First-principles data

Task: estimate the optB88-vdW result for trigonal Al2CaGa2 (space group P-3m1) (constrained to the CaAl2Si2 lattice).
Answer: density of states within about 0.2 eV of the Fermi level 0.565 states/eV per atom

Q: What does HSE06 give for rocksalt potassium hydride?
A: The calculated band gap is 4.6 eV.

Q: What does r2SCAN give for trigonal CHfNNb (space group P3m1)?
A: The energy of formation is -1.2 eV per atom.

Task: estimate the PET-OMAD-S (machine-learned potential) result for tetragonal As2BIn (space group P-4m2).
Answer: lowest optical phonon at the zone centre (negative if imaginary) 64.21 cm⁻¹

In experiments on CoGa (Pm-3m), the formation enthalpy is -71 kJ/mol (B2).
Q: What does PBE give for B2 CoGa (space group Pm-3m) (remark: doubtful: it includes the strain energy of another functional's geometry)?
A: The energy of formation is -0.2 eV per atom.

Task: estimate the LDA (VWN) result for orthorhombic Pt2Ti (space group Cmmm).
Answer: net moment 0.0 μB per atom

Task: estimate the PBE result for NbWCo6 (space group P-6m2).
Answer: energy of formation -0.1 eV per atom

Experiment gives LiI (Fm-3m) a = 6 Å (rock salt, X-ray diffraction) and a density of 4.06 g/cm³ (B1).
Task: estimate the PBEsol result for rocksalt lithium iodide.
Answer: lattice constant a 5.904 Å, density 4.321 g/cm³, mean distance to the nearest neighbour 2.952 Å and mean distance from Li to its 6 nearest neighbours 2.952 Å

Q: What does MACE-MPA-0 (machine-learned potential) give for rocksalt scandium monoarsenide ((001) in-plane biaxial strain of +2.4%)?
A: The lowest optical phonon at the zone centre (negative if imaginary) is 186.4 cm⁻¹.

Experiment gives ZnSe (F-43m) a shear modulus of 29.1 GPa, a Young's modulus of 67.2 GPa (polycrystal, 298 K, chemical vapour deposited), a Poisson's ratio of 0.28 (polycrystal, CVD), a longitudinal speed of sound of 4.37 km/s and a transverse speed of sound of 2.46 km/s.
Task: estimate the Stillinger-Weber (force field) result for zincblende zinc(II) selenide (space group F-43m).
Answer: shear modulus (Hill average) 26.92 GPa, Young's modulus (Hill average) 70.61 GPa, energy relative to the wurtzite structure 0.00 meV/atom, Poisson's ratio (Hill average) 0.312, longitudinal speed of sound in a polycrystal 4.324 km/s and transverse speed of sound in a polycrystal 2.261 km/s

Q: What does PBEsol give for trigonal TiAl (titanium monoaluminide) (space group P-3m1)?
A: The volume is 16 Å³ per atom.

Task: estimate the r2SCAN result for hexagonal CHfZr2 (space group P63/mmc) (constrained to the Zr2RuC lattice).
Answer: density of states within about 0.2 eV of the Fermi level 0.349 states/eV per atom

Task: estimate the PBE result for tetragonal Mo3Ti (space group P4/mmm).
Answer: density of states within about 0.2 eV of the Fermi level 0.684 states/eV per atom and mean Fermi velocity 5.913 10⁵ m/s

Q: What does rSCAN give for cubic AlPb3 (space group Pm-3m)?
A: The volume is 29 Å³ per atom.

Q: What does PBEsol give for tetragonal Mo2W (space group I4/mmm)?
A: The density is 13.47 g/cm³, the mean distance to the nearest neighbour is 2.717 Å, the lattice constant a is 3.137 Å, the lattice constant c is 9.418 Å and the mean distance from the W site to its 8 nearest neighbours is 2.717 Å.

Q: What does PBEsol give for tetragonal AlCuTi (space group I4mm)?
A: The elastic Debye temperature is 486.2 K.